trigonal Al3NPAs (No. 156) was studied in PBEsol, where its average volume per atom equals 17.6 Å^3/atom.